DFT results

r2SCAN+rVV10 run on SrAu2Se2 (I41/amd) finished: electron density of states mass = 0.73 m_e, effective density of conduction states at 300 K = 1.6e+19 per cm³, distance to the next conduction band = 0.00 eV, hole mass = 0.59 m_e, hole density of states mass = 1.2 m_e, effective density of valence states at 300 K = 3.5e+19 per cm³
r2SCAN+U+rVV10 run on CsMnIn2Br5 (I4/mcm) finished: electron density of states mass = 0.91 m_e, effective density of conduction states at 300 K = 2.2e+19 per cm³, distance to the next conduction band of its spin = 0.28 eV, hole mass = 0.93 m_e, hole density of states mass = 2.7 m_e, effective density of valence states at 300 K = 1.1e+20 per cm³
r2SCAN+rVV10 run on FrPbI2Br (P4/mmm) finished: electron density of states mass = 0.59 m_e, effective density of conduction states at 300 K = 1.1e+19 per cm³, distance to the next conduction band = 0.00 eV, hole mass = 0.16 m_e, hole density of states mass = 0.15 m_e, effective density of valence states at 300 K = 1.5e+18 per cm³
r2SCAN+rVV10 run on RbAg3HfSe4 (P-43m) finished: electron density of states mass = 0.29 m_e, effective density of conduction states at 300 K = 4e+18 per cm³, distance to the next conduction band = 1.34 eV, hole mass = 0.85 m_e, hole density of states mass = 2.1 m_e, effective density of valence states at 300 K = 7.7e+19 per cm³
r2SCAN run on Rb2TlTaO4 (I-4) finished: electron density of states mass = 1.7 m_e, effective density of conduction states at 300 K = 5.4e+19 per cm³, distance to the next conduction band = 2.08 eV, hole mass = 7.2 m_e, hole density of states mass = 15 m_e, effective density of valence states at 300 K = 1.4e+21 per cm³
r2SCAN+U run on Fe2PaVO8 (I-4m2) finished: electron density of states mass = 9.1 m_e, effective density of conduction states at 300 K = 6.8e+20 per cm³, distance to the next conduction band of its spin = 0.00 eV, hole mass = 1.4 m_e, hole density of states mass = 3.6 m_e, effective density of valence states at 300 K = 1.7e+20 per cm³
r2SCAN run on Tb5As2O10Cl (C2/m) finished: electron density of states mass = 1.6 m_e, effective density of conduction states at 300 K = 5.1e+19 per cm³, distance to the next conduction band = 0.27 eV, hole mass = 5.3 m_e, hole density of states mass = 11 m_e, effective density of valence states at 300 K = 9.2e+20 per cm³
r2SCAN+rVV10 run on C4H12CuN10O8 (P21/c) finished: electron density of states mass = 8.3 m_e, effective density of conduction states at 300 K = 6e+20 per cm³, distance to the next conduction band of its spin = 0.00 eV, distance to the conduction bottom of the other spin = 0.01 eV, hole mass = 15 m_e, hole density of states mass = 9.0 m_e
r2SCAN run on BaVO2(PO4) (P21/c) finished: electron density of states mass = 11 m_e, effective density of conduction states at 300 K = 8.7e+20 per cm³, distance to the next conduction band = 0.00 eV, hole mass = 4.9 m_e, hole density of states mass = 4.4 m_e, effective density of valence states at 300 K = 2.3e+20 per cm³
r2SCAN+rVV10 run on europium(II) bromide (P4/n) finished: electron density of states mass = 0.50 m_e, effective density of conduction states at 300 K = 9e+18 per cm³, distance to the next conduction band of its spin = 0.17 eV, distance to the conduction bottom of the other spin = 0.51 eV, hole density of states mass = 36 m_e, effective density of valence states at 300 K = 5.5e+21 per cm³
r2SCAN run on K4AtO5 (I4) finished: electron density of states mass = 6.4 m_e, effective density of conduction states at 300 K = 4e+20 per cm³, distance to the next conduction band of its spin = 2.23 eV, hole mass = 17 m_e, hole density of states mass = 18 m_e, effective density of valence states at 300 K = 1.9e+21 per cm³
r2SCAN+rVV10 run on MnZrSe3 (P21/m) finished: electron density of states mass = 1.3 m_e, effective density of conduction states at 300 K = 3.6e+19 per cm³, distance to the next conduction band of its spin = 0.33 eV, hole mass = 0.71 m_e, hole density of states mass = 1.6 m_e, effective density of valence states at 300 K = 5e+19 per cm³
r2SCAN+rVV10 run on K2TbTmTe4 (P2/m) finished: electron density of states mass = 1.1 m_e, effective density of conduction states at 300 K = 2.8e+19 per cm³, distance to the next conduction band = 0.01 eV, hole mass = 0.51 m_e, hole density of states mass = 0.98 m_e, effective density of valence states at 300 K = 2.4e+19 per cm³
r2SCAN run on Na2LiAlP2 (Cmce) finished: electron density of states mass = 1.5 m_e, effective density of conduction states at 300 K = 4.4e+19 per cm³, distance to the next conduction band = 0.04 eV, hole mass = 0.82 m_e, hole density of states mass = 2.9 m_e, effective density of valence states at 300 K = 1.2e+20 per cm³
r2SCAN run on SrCaGaGeN (P21/m) finished: electron density of states mass = 1.9 m_e, effective density of conduction states at 300 K = 6.8e+19 per cm³, distance to the next conduction band = 0.00 eV, hole mass = 0.22 m_e, hole density of states mass = 0.50 m_e, effective density of valence states at 300 K = 8.9e+18 per cm³
r2SCAN+rVV10 run on Ba2Ca2BiPO (I4mm) finished: electron density of states mass = 0.30 m_e, effective density of conduction states at 300 K = 4.2e+18 per cm³, distance to the next conduction band = 1.06 eV, hole mass = 0.31 m_e, hole density of states mass = 0.87 m_e, effective density of valence states at 300 K = 2e+19 per cm³
r2SCAN+rVV10 run on Cs6WP4 (P63mc) finished: electron density of states mass = 4.9 m_e, effective density of conduction states at 300 K = 2.7e+20 per cm³, distance to the next conduction band = 0.17 eV, hole mass = 1.6 m_e, hole density of states mass = 1.6 m_e, effective density of valence states at 300 K = 5e+19 per cm³
r2SCAN run on KAlGeO4 (P63) finished: electron density of states mass = 0.47 m_e, effective density of conduction states at 300 K = 8.1e+18 per cm³, distance to the next conduction band = 1.62 eV, hole mass = 3.5 m_e, hole density of states mass = 6.4 m_e, effective density of valence states at 300 K = 4.1e+20 per cm³
r2SCAN run on AgCuHfSe3 (Cmcm) finished: electron density of states mass = 0.64 m_e, effective density of conduction states at 300 K = 1.3e+19 per cm³, distance to the next conduction band = 0.01 eV, hole mass = 0.52 m_e, hole density of states mass = 1.6 m_e, effective density of valence states at 300 K = 5.2e+19 per cm³
r2SCAN+U run on CaLa3Co2O8 (Cm) finished: electron density of states mass = 5.5 m_e, effective density of conduction states at 300 K = 3.3e+20 per cm³, distance to the next conduction band of its spin = 1.36 eV, hole mass = 0.69 m_e, hole density of states mass = 2.3 m_e, effective density of valence states at 300 K = 8.7e+19 per cm³
r2SCAN run on Na2ZnBe2O4 (C2/m) finished: electron density of states mass = 0.44 m_e, effective density of conduction states at 300 K = 7.3e+18 per cm³, distance to the next conduction band = 2.55 eV, hole mass = 1.7 m_e, hole density of states mass = 4.3 m_e, effective density of valence states at 300 K = 2.2e+20 per cm³
r2SCAN+rVV10 run on Rb2Te (P63/mmc) finished: electron density of states mass = 0.26 m_e, effective density of conduction states at 300 K = 3.2e+18 per cm³, distance to the next conduction band = 1.61 eV, hole mass = 0.67 m_e, hole density of states mass = 0.76 m_e, effective density of valence states at 300 K = 1.7e+19 per cm³
r2SCAN+rVV10 run on Ga4Sb3As (I-42m) finished: electron density of states mass = 0.067 m_e, effective density of conduction states at 300 K = 4.3e+17 per cm³, distance to the next conduction band = 0.47 eV, hole mass = 0.31 m_e, hole density of states mass = 0.99 m_e, effective density of valence states at 300 K = 2.5e+19 per cm³
r2SCAN run on Ba3WO6 (P21/c) finished: electron density of states mass = 0.90 m_e, effective density of conduction states at 300 K = 2.1e+19 per cm³, distance to the next conduction band = 0.00 eV, hole mass = 5.2 m_e, hole density of states mass = 10 m_e, effective density of valence states at 300 K = 8.3e+20 per cm³